Computed values

RPBE on PBEsol geometries gives S on Al's site at the 1/2⟨110⟩ edge dislocation in Al (space group Fm-3m) (Burgers vector 1/2⟨110⟩, line along ⟨112⟩, glide plane (111), one defect per 9.8 Å of line) (remark: the same calculation in r2SCAN missed its lab check) a segregation energy to the dislocation, sign chosen so that positive means attraction of 0.73 eV. rev-vdW-DF2 gives the W(110) surface reaction C6H6* + O* → c-CCHCHCHCHCH* + OH* (remark: not checked against measurements) a surface reaction energy ΔE, each adsorbate in its own cell of 1.24 eV. r²SCAN gives polar orthorhombic (Pca21) ZrO2 with La on 6.25% of the cation sites and compensating vacancies on 1.56% of the O sites, with the dopants filling adjacent cation planes in turn, normal to the polar phase's b axis (stress-free, Zr30La2O63 cell) (remark: not checked against measurements) a lattice parameter a of 5.318 angstrom, a lattice parameter b of 5.101 angstrom and a lattice parameter c of 5.139 angstrom. r²SCAN+rVV10 gives the reaction Si2Cl6(g) → Si2Cl5* + Cl* (dissociative adsorption) at two neighbouring rebonded atoms at a step's foot (bare Si and bare Si) on otherwise H-covered Si(001)-2×1 with rebonded SB steps (4.73 nm² cell) a new Si-Si bond length in the product of 2.35 angstrom and a product-state bond length of the newly formed Cl–Si bond of 2.08 angstrom. DD-PBE0 on HSE06 geometries gives interstitial Al in α-Al2O3 (space group R-3c) (charge -2, spin 1/2, about C3 symmetry, nucleus: O with 3 Al at 1.75 to 1.80 Å, 2.96 Å from the atom with the most spin, mean of 3 alike) (remark: the state is in doubt; the sign means little, as η is near 1) a ¹⁷O NQCC of -3.54 MHz. PBEsol on r²SCAN+rVV10 geometries predicts that a free-standing (111) film of 5 cation layers cut from polar orthorhombic (Pca21) HfO2 (polar axis c, with 3 HCl taken up on each face per 45 Å² cell) (remark: not checked against measurements; sensitive to the arrangement of H) has a vacuum level of the positively polarized surface relative to the negatively polarized surface of -1.52 eV. rev-vdW-DF2 on r²SCAN+rVV10 geometries predicts that one Au adatom on free-standing 1L 1H-MoS2 with one substitutional Re (Re_Mo) (remark: not checked against measurements) has a trans-sheet penetration energy barrier measured from the as-landed position of 5.57 eV. rev-vdW-DF2 predicts that SiH2N(CH3)2 adsorbed on Ni-terminated δ-Ni2Si(100) (axes b < a < c) (remark: this method missed its lab check) has a ΔE_f [CH4(g)/NH3(g)/SiH4(g)/H2(g) reference] of -0.81 eV. r²SCAN-D4//ωB97X-D3(BJ) gives the reaction Si(SiH3)2(g) + e⁻ → Si(SiH3)⁻(g) + SiH3(g) (remark: not checked against measurements) a thermodynamic energy threshold E_thr at 0 K of 0.59 eV. r²SCAN predicts that an O vacancy (charge +1; the missing O was bonded to 2 In and 1 Ga; nearest metals Ga at 2.0 Å, In at 2.3 Å, In at 2.6 Å, Zn at 2.8 Å and In at 3.1 Å) in amorphous InGaZnO4 generated with a cooling rate of 270 K/ps (remark: not checked against measurements; a learned potential made the glass; this form is never the stable one in HSE06) has a standard deviation σ of the entire In, Ga and H hyperfine pattern in ESR of 109.6 mT, an RMS field spread σ_B of the whole In, Ga and H EPR hyperfine pattern about its center of gravity (largest single-nucleus contribution excluded) of 45.3 mT and a spin PR (fraction of the ~170-atom supercell) of 0.087. r²SCAN + dilute-defect thermodynamics gives a missing Al atom (v(Al)) in Mo3Al (space group Pm-3n, #223) (remark: not checked against measurements) a low-T effective defect formation energy, E_f^eff, for the on-stoichiometry crystal of 3.14 eV. ωB97M-V with measured sublimation enthalpies and rev-vdW-DF2's formation energy of the solid predicts that the net ALD reaction NbI5(g) + 13/4 SiH3N(CH3)2(g) → NbSi2(s) + 13/2 H2(g) + 13/4 CH3NCH2(g) + 5/4 SiI4(g) (remark: this method missed its lab check) has a Δ_rH(298 K) of 1.16 eV. r²SCAN predicts that an In atom (neighbours O at 2.08, 2.13, 2.13, 2.17, 2.34 and 2.50 Å; nearest metal Ga at 2.88 Å; 5.6 Å from the defect) at an O vacancy (charge +1; the missing O was bonded to 1 In, 1 Ga and 1 Zn; nearest metals In at 2.1 Å, Zn at 2.2 Å, Ga at 2.5 Å, Zn at 3.4 Å and Zn at 3.5 Å) in amorphous indium gallium zinc oxide with an atomic ratio of In:Ga:Zn = 2:1:2 (remark: not checked against measurements; a learned potential made the glass; it may ionize in a larger cell; this method's Ga and In couplings were 30 to 70% too small in two measured radicals; the isotropic part lacks core polarization; this form is never the stable one in HSE06) has an isotropic hyperfine parameter a for In-115 of 106 MHz, a smallest-magnitude principal value of the ¹¹⁵In hyperfine tensor of 104 MHz, a principal value of A(¹¹⁵In) with the second-largest magnitude of 104 MHz and a principal hyperfine parameter A_ii of ¹¹⁵In (largest in magnitude) of 111 MHz. HSE06 on r²SCAN geometries gives an O atom (bonded to 3 Ga; 3.36 Å from the defect) at interstitial H (charge +1; as a hydroxyl; nearest metals Ga at 2.3 Å, Ga at 2.4 Å, Ga at 2.5 Å, Ga at 2.7 Å and Ga at 3.1 Å) in Ga2O3 with an amorphous structure (remark: such values missed their lab check; a learned potential made the glass) an electric quadrupole coupling constant C_Q of the O-17 nucleus of 6.28 MHz. r²SCAN with HSE06 band edges gives an As substitutional on O (As(O)) in tetragonal PbTiO3 (space group P4mm, #99) (on the 1b site with 1 Ti neighbours at a mean 1.76 Å, with the pure elements as reservoirs) (remark: not checked against measurements) a formation energy for E_F in the middle of the band gap of 6.41 eV and a q minimizing the formation energy E_f(q) at E_F = E_g/2 above the VBM of -1 e. RPBE ΔSCF on r²SCAN+rVV10 geometries gives a surface Si atom (bonded to 4 Ni and Si, and to Cl of the adsorbate; 0.1 Å above the adsorbate-free surface's top heavy atom) beside reacted SiMeCl3 (split into CH3Cl2Si (on Ni and Si) and Cl (on Si)) on clean NiSi(010) (Pnma setting, b the shortest axis) (coverage 0.89 per nm²) (remark: its lab check passed, but had no case like this; the thin slab distorts; the surface is metastable, as it has a lower form; other products may be lower) a BE(Si 2p3/2) relative to the Fermi edge with single-line experimental calibration of 99.92 eV and an E_B(Si 2p3/2) − E_B(substrate Si 2p3/2) of 0.25 eV. GGA-PBEsol gives perovskite SrZrO3 ((001) film at -1% biaxial strain, space group P21/m, pseudocubic axes a ≤ b, single domain at 0 K and fixed strain) (remark: not checked against measurements) a mean static dielectric constant ε_0 of 35.5, a total (electronic + ionic) out-of-plane dielectric constant of 40.0, a static ε_r (E ∥ a) of 30.7, a static dielectric tensor component ε_bb of 35.7 and an ε_c(0) of 40.0. r²SCAN+rVV10//rev-vdW-DF2 predicts that the reaction CO* → C* + O* on Si-terminated TaSi2(10-12) (remark: not checked against measurements; the surface itself rearranges) has a surface reaction energy ΔE, each adsorbate in its own cell of -1.00 eV. transition-state theory on r²SCAN+rVV10 gives the reaction Si-C + H2S → Si-SH + H-C of one molecule with one Si-C bond in hydrogenated amorphous silicon carbonitride (SiCN:H) with 39% H (modelled as Si36N22C28H54) (at one 1.84 Å bond picked as typical, with the attacked Si bonded to 2 N and 2 C, and the leaving C to 2 H and 2 Si at angles of 106°, 113° and 114° to the bond) (remark: not checked against measurements; the glass is a bond-switching model; no tunnelling or back reaction) a decadic logarithm of the kinetic prefactor in s⁻¹ with the zero-point vibrational term at 25 °C of 13.8, a log₁₀ of the elementary-step rate constant in s⁻¹ once the molecule has reached the bond, at 400 °C of 3.3, a log₁₀ of the pseudo-first-order rate constant per bond in s⁻¹, in equilibrium with gas at 1 bar and 400 °C of -10.7, a decadic logarithm of the kinetic prefactor in s⁻¹ with the zero-point vibrational term at 400 °C of 13.2, a log₁₀ of the elementary-step rate constant in s⁻¹ once the molecule has reached the bond, at 900 °C of 7.3 and a log₁₀ of the pseudo-first-order rate constant per bond in s⁻¹, in equilibrium with gas at 1 bar and 900 °C of -3.9. rev-vdW-DF2 gives F-precovered Mo(110) (10.7 F per nm²) with adsorbed H2O (1.12 nm² cell) (remark: this method missed its lab check on clean surfaces; the layer has a lower arrangement that the search missed) a chemisorption or physisorption energy (negative if bound) of -0.97 eV and a change in adsorption energy relative to the clean surface (positive = weaker binding) of -0.29 eV. r²SCAN + a Boltzmann size-effect model gives NbRh3 (space group P63/mmc, #194) ((11-20) top surface, current in that plane and perpendicular to [0001], single crystal with fully diffuse surfaces) (remark: not checked against measurements; its bulk resistivity comes from a calculation that missed its lab check) a ρ_film (5 nm, 295 K) of 21.2 μΩ·cm, a ρ_film (10 nm, 295 K) of 16.5 μΩ·cm and a ρ_film (20 nm, 295 K) of 13.8 μΩ·cm. HSE06 on r²SCAN geometries gives a Zn atom (bonded to 4 O at 1.87 to 2.12 Å) in amorphous indium gallium zinc oxide with an atomic ratio of In:Ga:Zn = 3:1:1 (defect-free, quenched sample 3) (remark: such values missed their lab check; a learned potential made the glass) a C_Q(⁶⁷Zn) of -32.8 MHz. r²SCAN predicts that a silicon vacancy close to the Si(001)/Si4O5N2 interface (8.9 Å into the Si from interface 2, at a site bonded to 4 Si) (remark: one site in one model; shallow levels aren't counted; a nearby site is lower; a lower state of another sort isn't counted; a broken-symmetry spin state) has an equilibrium trap charge state with E_F at E_v of Si of 0.00 e and a stable charge state with the Fermi level at the conduction band minimum of Si of -1 e. r²SCAN+rVV10 gives the etch step (*Ge)2Ge(OH)2 + H2O(g) → (*Ge)Ge(OH)3 + *GeH (H2O breaking the Ge-Ge back bond; once the site has reacted with 1 H2O) on Si0.5Ge0.5(100)-(2×1), with one H on each dimer atom (1.22 nm² cell) (remark: not checked against measurements; one random arrangement of the alloy) an adsorption energy E_ads prior to reaction, with negative values for exothermic adsorption of -0.50 eV and an energy change from the separated reactants to the product of 0.15 eV.